Crystal & Space group & Theory & Remark & net magnetic moment μ [μ_B/atom] \\
\hline
rhombohedral Pb$_{3}$SnTe$_{4}$ & R-3m, no. 166 & HSE06+D3 & - & 0.00 \\
monoclinic Pd$_{4}$CuAl & C2/m, no. 12 & r²SCAN & - & 0.00 \\
monoclinic Th$_{4}$Ge$_{3}$N$_{2}$ & C2/m, no. 12 & r²SCAN & - & 0.00 \\
monoclinic RbC$_{2}$O$_{2}$ & C2/m, no. 12 & r²SCAN & - & 0.00 \\
trigonal KNi$_{2}$S$_{2}$ & P-3m1, no. 164 & r²SCAN & the magnetic order is undecided & 0.06 \\
monoclinic La$_{11}$LuY$_{12}$O$_{24}$(O$_{2}$)$_{12}$ & Cm, no. 8 & r²SCAN & - & 0.00 \\
monoclinic Sn$_{3}$WO$_{6}$ & C2/c, no. 15 & r2SCAN+U & - & 0.00 \\
hexagonal Ti$_{6}$ZnSb & P-6m2, no. 187 & r²SCAN & the magnetic order is undecided & 0.00 \\